First-principles data

LDA run on HfTiSi (Cmcm), (001) surface, 10.7 Å film finished: density of states N(E) averaged over approximately EF ± 0.2 eV = 1.205 states/eV per atom
r2SCAN run on rhenium nitride tetrachloride (I4, #79), neutral Re vacancy, 24-site supercell, all Δμ = 0 relative to the elemental phases (remark: doubtful: it includes the strain energy of another functional's geometry) finished: E_form = 6.45 eV
PBE run on PdPtSi2 (Pmn21, #31), (100) surface, 5.4 Å thick layer finished: density of states N(E) averaged over approximately EF ± 0.2 eV = 0.413 states/eV per atom
SevenNet-l3i5+D3(BJ) (machine-learned potential) run on HfZrSeS5 (Pm, #6) finished: mean atomic volume = 20.7 Å³ per atom